Computed values

According to a mean-field microkinetic model on rev-vdW-DF2 (worse than guessing on published processes), thermal atomic layer deposition of iridium on the Ir(111) surface from Ir(Me-amd)(CO)2 and H2O2 (doses: 10 Pa for 2 s then 100 Pa for 10 s, with 5 s purges, Me-amd: N,N'-dimethylacetamidinate) (remark: this model missed its lab check; the model has no sink for the precursor's carbon, so any that stays limits growth; by-products leave only because the model's crowding weakens their binding; self-limited growth) has a net Ir gain per ALD cycle at a substrate temperature of 300 °C of 27 atoms/nm².